{"compound": "Al1 Co2 Ru1", "space_group": "Fm-3m", "method": "PBEsol+SOC", "net magnetic moment [μB/atom]": 1.0}
{"compound": "CuZn2P2O8", "space_group": "P-1", "system": "(001) surface, 18.4 Å film", "method": "vdW-DF-C09", "net magnetic moment [μB/atom]": 0.1}
{"compound": "Co2 Ga2 Sr1", "system": "slab cut parallel to the (100) plane, about 10 Å thick, with Cd for the outermost Ga", "method": "DFT-r2SCAN", "remark": "doubtful", "net magnetic moment [μB/atom]": 0.3}
{"compound": "NpOSe", "space_group": "P4/nmm", "system": "(100) surface, 9.5 Å film", "method": "SOGGA", "net magnetic moment [μB/atom]": 1.0}